First-principles data

Sr3Cu2O5 (space group Immm); r2SCAN; shear modulus: 64.7 GPa; tensile modulus: 163 GPa; Poisson's ratio: 0.26; density ρ: 5.59 g/cc; bulk modulus −V(∂P/∂V): 110 GPa; universal anisotropy factor AU: 0.38
NaBa2AlP3 (space group C2/m, no. 12); HSE06; calculated Eg^dir: 0.85 eV; calculated electronic band gap Eg with SOC included: 0.85 eV
Mo17O47 (space group P1, no. 1); r2SCAN+U; n(Mo 4d) per atom summed over filled states: 3.4; band center ε_4d − EF of occupied Mo states: -5.95 eV; n(O 2p) per atom summed over filled states: 4.7; band center ε_2p − EF of occupied O states: -4.69 eV
Na3PtPu3S8 (space group R-3m, no. 166); r2SCAN; magnitude of the spin contribution to the plutonium magnetic moment in the presence of SOC: 4.51 μB; net μ_spin (SOC): 14.54 μB per formula unit
anti-Ruddlesden-Popper Sr4P2O; r2SCAN+rVV10 shifted to the HSE06 gap; refractive index in the long-wavelength limit: 2.51; high-frequency dielectric constant: 6.28; refractive index n (λ = 589 nm): 2.91; birefringence Δn at long wavelengths: 0.084; double refraction for 589 nm light: 0.295; direct-transition absorption onset at α = 1 × 10⁴ cm⁻¹: 1.99 eV
MnZrSe4 (space group P2/m, no. 10); HSE06; calculated Eg: 0.15 eV
Y2Hf2O5Se2 (space group I4/mmm, no. 139); r2SCAN; n(Y 4d) per atom summed over filled states: 1.4; mean energy of the filled yttrium 4d states measured from the valence band edge: -3.22 eV; n(Hf 5d) per atom summed over filled states: 1.7; mean energy of the filled hafnium 5d states measured from the valence band edge: -5.21 eV; n(O 2p) per atom summed over filled states: 4.9; mean energy of the filled oxygen 2p states measured from the valence band edge: -4.40 eV
Sc2TaGe2 (space group P4/mbm); r2SCAN; Vzz(Sc): -0.94 ×10²¹ V/m²; EFG asymmetry (Sc): 0.27; modulus of the scandium nuclear quadrupole coupling e²Qq/h: 4.99 MHz; position of the highest-frequency peak in the scandium NQR spectrum: 1.06 MHz; Vzz(Ta): 18.4 ×10²¹ V/m²; EFG asymmetry (Ta): 0.00
TlIn3S5 (space group C2/m); r2SCAN shifted to the HSE06 gap; refractive index in the long-wavelength limit: 2.62; high-frequency dielectric constant: 6.86; refractive index n (λ = 589 nm): 2.84; birefringence Δn at long wavelengths: 0.045; double refraction for 589 nm light: 0.066; direct-transition absorption onset at α = 1 × 10⁴ cm⁻¹: 2.82 eV
Na3CoH6 (space group Pnma); r2SCAN; average electron effective mass: 0.84 mₑ
NbFeAl2 (space group P4/mmm, no. 123); r2SCAN; calculated Eg: 0.00 eV
K2CaMgBr6 (space group P21/c, no. 14); r2SCAN+rVV10; E_hull: 17 meV/atom; cohesive energy Ec: 3.48 eV/atom; density ρ: 3.41 g/cc
La2RuZn6 (space group C2/m); r2SCAN; elastic constant C11: 85.4 GPa; elastic constant C12: 26.0 GPa; elastic constant C13: 72.9 GPa; elastic constant C22: 128 GPa; elastic constant C23: 77.9 GPa; elastic constant C33: 106 GPa
EuSi (space group Cmcm, no. 63); r2SCAN; free-carrier plasma energy without interband screening: 2.39 eV; smallest principal value of unscreened ħω_p: 1.66 eV; lowest plasmon energy: 13.08 eV; solar absorptance αs (opaque): 61 %; visible light transmittance of a 10 nm film: 36 %; bandwidth of hyperbolic dispersion: 0.00 eV
ordered Zr0.5Ti2.5N2 (space group C2/m, no. 12); r2SCAN; formation energy: -1.59 eV/atom
Y3CuZn2 (space group P4/mmm, no. 123); r2SCAN (remark: metallic, and in good metals electrons carry most of the heat); electronic thermal conductivity κe at 300 K estimated using the Wiedemann-Franz law: 14 W m-1 K-1; B/G ratio: 1.91; vl: 4.46 km/s; transverse acoustic velocity: 2.48 km/s; average elastic wave velocity vm: 2.76 km/s; Debye characteristic temperature: 293 K; minimum lattice thermal conductivity: 0.67 W m-1 K-1
VTeS2 (space group P2/m); r2SCAN+rVV10; Bader partial charge averaged over V sites: 1.56 e; Bader partial charge averaged over Te sites: 0.07 e; Bader partial charge averaged over S sites: -0.81 e
KCeHg2Br8 (space group P-1, no. 2); r2SCAN+rVV10; Vzz(K): 1.07 ×10²¹ V/m²; EFG asymmetry (K): 0.74; modulus of the potassium nuclear quadrupole coupling e²Qq/h: 1.56 MHz; position of the highest-frequency peak in the potassium NQR spectrum: 0.845 MHz
Na4BaSi2Se6 (space group C2); r2SCAN+rVV10; mean Bader basin volume V_Bader of Na: 10.0 Å^3; mean Bader basin volume V_Bader of Ba: 27.7 Å^3; mean Bader basin volume V_Bader of Si: 11.0 Å^3; mean Bader basin volume V_Bader of Se: 41.4 Å^3
SrCu3Ga (space group Imma); r2SCAN; n(Cu 3d) per atom summed over filled states: 9.8; band center ε_3d − EF of occupied Cu states: -3.13 eV; n(Ga 4s) per atom summed over filled states: 1.5; band center ε_4s − EF of occupied Ga states: -6.64 eV; n(Ga 4p) per atom summed over filled states: 3.1; band center ε_4p − EF of occupied Ga states: -2.48 eV
ScZrNiCu (space group Amm2, no. 38); r2SCAN; intensity reflection coefficient at 450 nm: 48 %; intensity reflection coefficient at 550 nm: 54 %; intensity reflection coefficient at 633 nm: 57 %; intensity reflection coefficient at 650 nm: 58 %
YCo2Al3 (space group Cmcm, no. 63); r2SCAN; Bader partial charge averaged over Y sites: 1.58 e; Bader partial charge averaged over Co sites: -2.63 e; Bader partial charge averaged over Al sites: 1.22 e
Rb2OSeCl4 (space group Cmcm, no. 63); r2SCAN+rVV10; effective mass of electrons along the crystallographic a axis: 0.61 mₑ; electron effective mass along [001]: 4.8 mₑ; electron m* (∥ b): 16 mₑ
RbSe2IO8 (space group C2/m, no. 12); r2SCAN; mean Bader basin volume V_Bader of Rb: 27.1 Å^3; mean Bader basin volume V_Bader of Se: 8.4 Å^3; mean Bader basin volume V_Bader of I: 22.9 Å^3; mean Bader basin volume V_Bader of O: 16.8 Å^3